First-principles data

Q: What does r²SCAN+D3(BJ) give for BaMnSi (space group P4/nmm)?
A: The E_form is -0.37 eV atom⁻¹.

Q: What does PBEsol give for BaLaCu4 (space group P6/mmm)?
A: The E_form is -0.07 eV atom⁻¹.

Task: estimate the LDA result for Mg2GeSe4 (space group I-42m).
Answer: E_form -0.76 eV atom⁻¹

Q: What does r2SCAN give for CoNiGe2 (space group Pmc21)?
A: The E_form is -0.19 eV atom⁻¹.

Task: estimate the LDA result for GaAl3As2P2 (space group P3m1).
Answer: E_form -0.48 eV atom⁻¹

Q: What does r2SCAN give for InGaAl2N3As (space group Cm)?
A: The E_form is -0.62 eV atom⁻¹.

Q: What does rSCAN give for La2YO3 (space group P-3m1)?
A: The E_form is -3.15 eV atom⁻¹.

Task: estimate the LDA result for CoNiCu4 (space group P4/mmm) (remark: doubtful: it includes the strain energy of another functional's geometry).
Answer: E_form 0.10 eV atom⁻¹

Q: What does LDA give for magnesium boron nitride (Mg3BN3) (space group P63/m)?
A: The E_form is -1.12 eV atom⁻¹.

Q: What does r2SCAN give for Zr4SiGe3Te2Se2 (space group Fmm2)?
A: The E_form is -1.03 eV atom⁻¹.

Q: What does HSE06 give for CaCu2Se2 (space group P-3m1)?
A: The E_form is -1.04 eV atom⁻¹.

Task: estimate the optB86b-vdW result for In2Al2PSb3 (space group R3m) (remark: doubtful: it includes the strain energy of another functional's geometry).
Answer: E_form -0.12 eV atom⁻¹

Task: estimate the r²SCAN-L result for NiPtSn2 (space group P-3m1).
Answer: E_form -0.41 eV atom⁻¹

Q: What does PBEsol give for ZrTi2CdIn2 (space group I4/mmm)?
A: The E_form is -0.20 eV atom⁻¹.

Q: What does HSE06 give for LaIrSiP (space group P4/nmm)?
A: The E_form is -1.34 eV atom⁻¹.

Task: estimate the r2SCAN result for HfInS (space group P4/nmm).
Answer: E_form -0.84 eV atom⁻¹

Q: What does vdW-DF2 give for zirconium(IV) sulfide (ZrS2) (space group Fd-3m)?
A: The E_form is -1.78 eV atom⁻¹.
When ZrS2 (P-3m1) is measured, the formation enthalpy is -135.3 kcal/mol (298 K).

Task: estimate the WC result for CaSrSeTe (space group R3m).
Answer: E_form -1.98 eV atom⁻¹

Q: What does HSE06 give for gallium tantalate (GaTaO4) (space group F-43m)?
A: The E_form is -2.50 eV atom⁻¹.

Task: estimate the r2SCAN result for Sn2Si5C (space group Cmm2).
Answer: E_form 0.35 eV atom⁻¹

Q: What does PBEsol give for WIr (space group P4/mmm)?
A: The E_form is -0.29 eV atom⁻¹.

Task: estimate the rVV10 result for Y3LuZn2In2 (space group I4mm) (remark: doubtful: it includes the strain energy of another functional's geometry).
Answer: E_form -0.42 eV atom⁻¹

Q: What does TM give for Li2Hg2PSb (space group R3m)?
A: The E_form is -0.22 eV atom⁻¹.

Q: What does HSE06 give for MgZnZr6O2 (space group Fm-3m)?
A: The E_form is -1.07 eV atom⁻¹.